Simulation summary

## TiNiSi (P4/nmm)
DFT (PBEsol) results
remark: without LO-TO splitting
top optical phonon: 409 cm⁻¹

## Ba2LaSbO6 (#225), keeping the Ba2YSbO6 lattice
r2SCAN+D3(BJ) results
remark: without LO-TO splitting
top optical phonon: 856 cm⁻¹